Simulation summary

When the initial uptake of MoCl5 after the inhibitor acetic acid (100 Pa; a full layer wherever it stays) on pristine Cu(111) compared to a-SiO₂ with a surface OH density of 4.1 per nm² (precursor at 10 Pa) is calculated with transition-state theory on r²SCAN+rVV10 (no better than guessing on published processes) (remark: this method missed its lab check on sticking probabilities; first steps on ideal surfaces, not a film's selectivity; one patch of a glass that a learned potential made; the limits are for a further step that takes 1 s or no time; the slab has a lower form; this approach missed its lab check on selectivity; uptake on Cu(111) is rough), the lower limit of log10 of the uptake-rate ratio Cu(111)/SiO₂ at 250 °C is 6.2 and the upper estimate of log10 of the uptake rate on Cu(111) relative to SiO₂ at 250 °C is 13.8.